First-principles data

r2SCAN+rVV10 run on ZrO2 glass, one Ar atom, at one cell's bottleneck, in a ring of 5 Zr and 5 O atoms, centred 0.95 Å from the nearest atom of the undisturbed glass, closest contact Ar to O 2.41 Å, at the transition state (remark: a learned potential made the glass; bonds of the glass change; a lower path may be missing) finished: Bader charge of Ar = -0.03 e, largest displacement of an atom of the glass = 2.57 Å, strain energy of the glass = 3.48 eV, strain energy that stays once the gas is removed = 2.44 eV
DFT-HSE06 run on interstitial H in a TaN(001)/m-HfO2(001)/TaN(001) stack, 8.6 Å from the electrode's outer plane at interface 1, in the monoclinic HfO2, 7.5×10¹³ per cm² (remark: one site in one model; another charge is nearly as low) finished: number of Bader electrons that the electrode gains from the defect = 0.06, length of the H atom's shortest bond, to Hf = 2.04 Å, Bader charge of the H atom = -0.59 e
DFT-r2SCAN run on Ga2O3 in the amorphous phase, Ga atom (neighbours O at 1.85, 1.85, 1.88 and 1.90 Å; nearest metal Ga at 2.95 Å; 4.99 Å from the defect) at an O vacancy (charge +1; the missing O was bonded to 3 Ga; nearest metals Ga at 1.7 Å, Ga at 2.1 Å, Ga at 2.4 Å, Ga at 3.2 Å and Ga at 3.4 Å) (remark: a learned potential made the glass; this form is never the stable one in HSE06) finished: net s spin on the atom (in its PAW sphere) = 0.006 electrons, net p spin on the atom (in its PAW sphere) = 0.003 electrons, net d spin on the atom (in its PAW sphere) = 0.001 electrons
HSE06 on r2SCAN geometries run on InGaZnO4 in the amorphous phase, O atom (bonded to 3 In and 1 Zn; 3.40 Å from the defect) at interstitial H (charge -1; as a hydroxyl; nearest metals In at 2.5 Å, Ga at 2.6 Å, Ga at 2.7 Å, In at 2.8 Å and Ga at 2.9 Å) (remark: such values missed their lab check; a learned potential made the glass; metals trap two of the electrons, and in HSE06 such forms are almost never as stable as charge +1) finished: quadrupole coupling C_Q of ¹⁷O = 3.16 MHz
optB86b-vdW on r2SCAN geometries run on N1 Ti2 (space group P42/mnm), manganese substitutional on titanium (MnTi), rich limits set by the pure elements or spontaneous vacancies, ignoring other compounds (remark: not checked against measurements) finished: solution energy (Ti-rich, Mn from bulk Mn) = 1.73 eV, solution energy (N-rich, Mn from bulk Mn) = -0.44 eV
r2SCAN with HSE06 band edges run on alpha-quartz SiO2 (space group P3221), germanium substitutional on silicon (GeSi) (remark: an unsure finite-size correction; such peaks were too low in GaN) finished: emission peak if radiative (hole capture at charge -2) = 3.63 eV
rev-vdW-DF2 with HSE06 band edges run on 3C-SiC (space group F-43m), Na on Si's site, with the pure elements as reservoirs (remark: not converged with the cell's size; not checked against measurements) finished: formation energy with Fermi level in mid gap = 7.24 eV, most stable charge with Fermi level in mid gap = 0.00 e
DFT-r2SCAN run on Ni2 Si1 (space group Pnma), one F atom captured by the Si monovacancy, F next to 10 Ni finished: shortest F-Ni distance = 2.26 Å, distance of F from the nearest ideal Si site (a vacated one) = 0.17 Å
r2SCAN+rVV10 run on rock salt AlN with Er on 41.7% of the cation sites, stress-free, one quasi-random Al28Er20N48 cell finished: mean Bader charge of Al = 2.48 e, mean Bader charge of Er = 1.92 e, mean Bader charge of N = -2.25 e
PBE0-D3(BJ)/SMD//B3LYP-D4 run on Si–Si bond scission by HF2⁻ in water for the silicon model cluster Si(OH)3–SiH2OH, 3 further explicit waters, etchant at 1 mol/L, associative path (remark: this method missed its lab check; the change with temperature is unreliable) finished: log10 of the Eyring rate per bond in s⁻¹ (80 °C, 1 mol/L of etchant) = 1.4
RPBE-D3//r2SCAN+rVV10 run on Si(OEt)4 adsorbed on amorphous HfO2 with 6.7 OH per nm², coverage 0.84 per nm², intact (remark: not checked against measurements; one small patch, and a learned potential made the glass; a bond of the surface opens) finished: adsorption energy (negative if bound) = -1.44 eV
LAK on r2SCAN geometries run on amorphous In-Ga-Zn oxide (In:Ga:Zn = 5:1:3), In atom (neighbours O at 2.09, 2.11, 2.12, 2.13 and 2.32 Å; nearest metal Zn at 2.97 Å; 2.2 Å from the defect) at an O vacancy (charge +1; the missing O was bonded to 2 In, 1 Ga and 1 Zn; nearest metals Ga at 2.1 Å, In at 2.2 Å, In at 2.5 Å, Zn at 2.5 Å and In at 3.5 Å) (remark: not checked against measurements; a learned potential made the glass; the structure isn't a minimum in HSE06; it may ionize in a larger cell; the isotropic part lacks core polarization; this form is never the stable one in HSE06) finished: isotropic ¹¹⁵In hyperfine coupling = 322 MHz, principal ¹¹⁵In hyperfine value (smallest in size) = 299 MHz, principal ¹¹⁵In hyperfine value (middle in size) = 302 MHz, principal ¹¹⁵In hyperfine value (largest in size) = 365 MHz
DFT-HSE06 run on ZrO2:(Al,Ta) in the polar Pca2₁ phase, on 6.25% and 6.25% of cation sites respectively, stress-free, one quasi-random Zr28Al2Ta2O64 cell finished: mean static permittivity (at fixed strain) = 26.6, static permittivity along the long axis a (at fixed strain) = 20.5, static permittivity along b (at fixed strain) = 28.9, static permittivity along the polar axis c (at fixed strain) = 30.3
rev-vdW-DF2 on r2SCAN+rVV10 geometries run on single Pt atom on suspended single-layer GaSe with one V_Se in the top face (remark: the same calculation in r2SCAN+rVV10 missed its lab check; the path crosses beside the opening) finished: energy relative to the free atom (at the transition state for passing through) = -3.71 eV
a mean-field microkinetic model on r2SCAN+rVV10//rev-vdW-DF2 (worse than guessing on published processes) run on (EtCp)Ir(CHD)/N2H4 thermal ALD process for Ir on Ir(111), doses: 10 Pa for 2 s then 100 Pa for 10 s, with 5 s purges, chd: 1,3-cyclohexadiene (remark: this model missed its lab check; the model has no sink for the precursor's carbon, so any that stays limits growth; the window has gaps) finished: lowest temperature of the ALD window (scanned from 50 to 400 °C) = 325 °C
PW6B95-D3(BJ)//ωB97X-D3(BJ) (ωB97X-V for some structures) run on gas-phase reactant complex for Ru(C6H6) + Si(OH)(NH2)3 → RuH(OSi(NH2)3)(C6H6), triplet; second reactant: a molecular model of a silanol on nitride; surface modeled: silicon nitride (remark: not checked against measurements) finished: enthalpy at 298 K relative to the separated reactants = -111.1 kJ/mol
transition-state theory on HSE06-D3(BJ)//r2SCAN+rVV10 with a CCSD(T) cluster correction run on Cl-covered Si(001)-2×1 with rebonded SB steps, reaction Si2H6(g) + Cl* → SiH3* + SiH3Cl(g) (exchange with a surface group; the two bonds swap partners) at a surface Si atom that is rebonded to a step, 4.73 nm² cell (remark: not checked against measurements) finished: log10 of the rate of crossing the barrier in s⁻¹ (from the gas at 1 Torr, per free site, 400 °C) = -14.5, log10 of the rate of crossing the barrier in s⁻¹ (from the gas at 1 Torr, per free site, 600 °C) = -10.8, log10 of the rate of crossing the barrier in s⁻¹ (from the gas at 1 Torr, per free site, 800 °C) = -8.3, log10 of the rate of crossing the barrier in s⁻¹ (from the gas at 1 Torr, per free site, 1000 °C) = -6.7, log10 of the rate constant of crossing the barrier in s⁻¹ (from the adsorbed state, 400 °C) = -6.6, log10 of the rate constant of crossing the barrier in s⁻¹ (from the adsorbed state, 600 °C) = -2.4
harmonic transition-state theory on r2SCAN+rVV10//rev-vdW-DF2 run on the reaction HI* → H* + I* on Al/Sc-terminated Al3Sc(111) (remark: the same calculation in rev-vdW-DF2 missed its lab check on barriers; the saddle is mainly another motion than the bond's breaking) finished: log10 of the forward rate constant in s⁻¹ (200 °C) = 12.2, log10 of the forward rate constant in s⁻¹ (300 °C) = 12.4, log10 of the forward rate constant in s⁻¹ (400 °C) = 12.5, log10 of the backward rate constant in s⁻¹ (300 °C, per site at unit coverages) = -4.2, log10 of the reaction probability per collision from the gas (300 °C) = 0.0
LAK run on La-for-Hf substitution in a metal-insulator-metal structure (TiN(111) electrodes, orthorhombic Hf0.5Zr0.5O2, 5.6 excess O per nm²), 2.8 Å from the electrode's outer plane at interface 1, at a site bonded to 7 O, 6.3×10¹³ per cm² (remark: one site in one model; not checked against measurements) finished: formation energy at the electrode's Fermi level (against double hcp La and hcp Hf) = -0.42 eV
RPBE//rev-vdW-DF2 run on Rh(CH3C(O)CHC(CH2)O)(acac)2 adsorbed on Rh(211), acac: acetylacetonate (remark: the same calculation in rev-vdW-DF2 missed its lab check) finished: formation energy (against Rh(s), CH4(g), H2O(g) and H2(g)) = 20.01 eV
LAK on r2SCAN geometries run on amorphous indium gallium oxide with an atomic In:Ga ratio of 1:5, Ga atom (bonded to 5 O; to 4 O without the defect; 3.32 Å from the defect) at an O vacancy holding one H (charge +1; as H on metal; the missing O was bonded to 3 Ga; nearest metals Ga at 2.0 Å, Ga at 2.2 Å, Ga at 2.7 Å, Ga at 3.0 Å and Ga at 3.3 Å) (remark: such values missed their lab check; a learned potential made the glass; includes a lasting rearrangement of the glass) finished: quadrupole coupling C_Q of ⁷¹Ga = 13.5 MHz
ωB97M-V//ωB97X-D3(BJ) run on gas-phase dissociative electron attachment e⁻ + IrCp(CO)(CNMe) → IrCp(CNMe)⁻ + CO, CNMe: methyl isocyanide (remark: not checked against measurements) finished: thermochemical threshold energy at 0 K = 1.54 eV
rev-vdW-DF2 run on gaseous BiCl3, from the crystal with space group Pnma (remark: the crystal's bond lengths may be wrong, to judge by measurements) finished: dipole moment = 3.76 D, lowest harmonic wavenumber = 95 cm-1, mean Bi-Cl bond length = 2.453 Å
B2GP-PLYP-D3(BJ)//ωB97X-D3(BJ) run on gaseous MoI5, name: molybdenum pentaiodide (remark: not checked against measurements) finished: vertical ionization energy = 7.80 eV, adiabatic electron affinity = 3.68 eV
scalar-relativistic LDA run on isolated Mn⁰–Tl⁰ atom pair, lowest electronic state found, relative to the separate atoms (remark: not checked against measurements) finished: interaction energy (0.3 Å apart) = 11083.4 eV, interaction energy (0.35 Å apart) = 7327.5 eV, interaction energy (0.4 Å apart) = 4986.9 eV, interaction energy (0.45 Å apart) = 3516.7 eV, interaction energy (0.5 Å apart) = 2548.2 eV, interaction energy (0.6 Å apart) = 1382.5 eV
scalar-relativistic r2SCAN run on an isolated pair of neutral N and Se atoms, lowest electronic state found finished: energy of the next electron configuration found above the lowest (0.15 Å apart) = 0.95 eV, energy of the next electron configuration found above the lowest (0.2 Å apart) = 0.51 eV, energy of the next electron configuration found above the lowest (0.25 Å apart) = 0.29 eV, energy of the next electron configuration found above the lowest (0.3 Å apart) = 0.58 eV, energy of the next electron configuration found above the lowest (0.35 Å apart) = 0.42 eV, energy of the next electron configuration found above the lowest (0.4 Å apart) = 0.20 eV
harmonic transition-state theory on rev-vdW-DF2 run on surface reaction CH3NH(a) → CH3(a) + NH(a) over Al-terminated TiAl(110) (γ phase) (remark: this method missed its lab check on barriers) finished: log10 of the forward rate constant in s⁻¹ (200 °C) = -3.5, log10 of the forward rate constant in s⁻¹ (300 °C) = -0.5, log10 of the forward rate constant in s⁻¹ (400 °C) = 1.7, log10 of the backward rate constant in s⁻¹ (300 °C, per site at unit coverages) = -6.7
DFT-r2SCAN run on polar orthorhombic (Pca2_1) Hf0.5Zr0.5O2, Ga on 6.25% of cation sites, Sc on 6.25% of cation sites, compensating O vacancies on 3.12% of O sites, stress-free, one quasi-random Hf14Zr14Ga2Sc2O62 cell (remark: not checked against measurements; a more distorted form of the stress-free polar phase is lower) finished: Hill bulk modulus = 189 GPa, Hill shear modulus = 87 GPa
DLPNO-CCSD(T)/CBS//B3LYP-D4 plus ωB97M-V/SMD solvation run on Si–Si oxidation by HO2⁻(aq) in silicon modeled as the SiHF2-SiH3 cluster, 3 further explicit waters, etchant at 1 mol/L, multistep oxidation (remark: this method missed its lab check) finished: Gibbs energy of the reactant complex relative to the separated reactants (25 °C) = 24.5 kJ/mol, Gibbs energy of the first intermediate relative to the separated reactants (adduct, 25 °C) = 10.5 kJ/mol, Gibbs energy of the second transition state relative to the separated reactants (Si-O forms and Si-O breaks, 25 °C) = 26.2 kJ/mol, Gibbs energy of the second intermediate relative to the separated reactants (with the bond whole, 25 °C) = 10.3 kJ/mol, Gibbs energy of the third intermediate relative to the separated reactants (adduct, 25 °C) = -45.4 kJ/mol, Gibbs energy of the fourth transition state relative to the separated reactants (Si-O forms, Si-Si breaks and O-O breaks, 25 °C) = -19.5 kJ/mol
BEEF-vdW on rescaled rev-vdW-DF2 geometries run on S in place of one W atom in the top plane of the W(110) surface, S relaxes off the site (remark: the same calculation in rev-vdW-DF2 missed its lab check on pure metals; metastable, as the impurity lies lower away from the site) finished: substitution energy (S taken from gaseous H2S minus H2, W returned to solid W) = -1.43 eV, segregation energy (from the like site 4.4 Å deep, negative if this site is favored) = -3.95 eV
harmonic transition-state theory on RPBE//rev-vdW-DF2 run on surface reaction CH3CH2CH2(a) → CH3CHCH2(a) + H(a) on the N termination of ε-TaN(10-11) finished: log10 of the forward rate constant in s⁻¹ (200 °C) = 11.2, log10 of the forward rate constant in s⁻¹ (300 °C) = 11.5, log10 of the forward rate constant in s⁻¹ (400 °C) = 11.8, log10 of the backward rate constant in s⁻¹ (300 °C, per site at unit coverages) = 6.6
r2SCAN+rVV10 run on Al0.67Sc0.33N (wurtzite), Ga content 16.7% of cation sites, (0001) film at -1% biaxial strain, one quasi-random Al24Sc16Ga8N48 cell (remark: not checked against measurements) finished: longitudinal sound speed along c at open circuit = 8.48 km/s